DFT results

Rb2YOsO6 [Fm-3m]
functional: r²SCAN
E_f: -2.10 eV per atom

La4SnSb2 [I-42d]
functional: r2SCAN+rVV10
E_f: -1.21 eV per atom

La2RhPtIn4 [Amm2]
functional: r²SCAN
E_f: -0.83 eV per atom

ZrCu4Si2 [P42/mnm]
functional: r²SCAN
E_f: -0.39 eV per atom

ScCrTaO6 [P42nm]
functional: r2SCAN+U
E_f: -3.00 eV per atom

Ti6ZnIn5 [Cmmm]
functional: r²SCAN
E_f: -0.26 eV per atom

La2MgCo [C2/m]
functional: r²SCAN
E_f: -0.02 eV per atom

K6FeF12 [R-3]
functional: r2SCAN+U
E_f: -2.48 eV per atom

Sr2Ru2As2N [C2/m]
functional: r²SCAN
E_f: -0.80 eV per atom

monoclinic Fe2(SO4)3
functional: r2SCAN+U
E_f: -1.60 eV per atom
observed: formation enthalpy = -2585.2 kJ/mol (monoclinic, 298.15 K, acid solution calorimetry)

TlMoO2F3 [Imma]
functional: r2SCAN+rVV10
E_f: -2.35 eV per atom

ErNi2Al3 [P6/mmm]
functional: r²SCAN
E_f: -0.70 eV per atom

RbTlNpSe3 [P21/m]
functional: r2SCAN+rVV10
E_f: -1.33 eV per atom

La3Ni2In7 [Cmmm]
functional: r²SCAN
E_f: -0.54 eV per atom

ErCoO3 [Pnma]
functional: r2SCAN+U
E_f: -2.65 eV per atom

Pd6Sn2As [P-62m]
functional: r²SCAN
E_f: -0.50 eV per atom

Mg2Ru2In [Cmmm]
functional: r²SCAN
E_f: -0.07 eV per atom

BaSrIrO4 [I4mm]
functional: r²SCAN
E_f: -2.14 eV per atom

K2CuP2O7 [P-421m]
functional: r2SCAN+U
E_f: -2.29 eV per atom

Ba8SrIn4N [I4/m]
functional: r²SCAN
E_f: -0.48 eV per atom

Pt3AlB [R-3c]
functional: r²SCAN
E_f: -0.62 eV per atom

K3Bi3USe8 [R-3m]
functional: r2SCAN+rVV10
E_f: -1.04 eV per atom

YCo6P4 [P-6m2]
functional: r²SCAN
E_f: -0.69 eV per atom

CsNa2LiF4 [Cmcm]
functional: r²SCAN
E_f: -2.94 eV per atom

AgScS2 [R-3m]
functional: r²SCAN
E_f: -1.41 eV per atom

Ca5In2Sb [I4/mcm]
functional: r²SCAN
E_f: -0.67 eV per atom

Sc7AsS5 [Cmcm]
functional: r²SCAN
E_f: -1.88 eV per atom

K3La3PaS8 [R-3m]
functional: r2SCAN+rVV10
E_f: -2.13 eV per atom

Sr2Mg3Ga2 [C2/m]
functional: r²SCAN
E_f: -0.28 eV per atom

Na4Ac3PuS8 [R-3m]
functional: r2SCAN+rVV10
E_f: -2.05 eV per atom

EuNpO4 [R-3m]
functional: r²SCAN
E_f: -3.38 eV per atom

TbIr2Ge2 [P4/nmm]
functional: r²SCAN
E_f: -0.85 eV per atom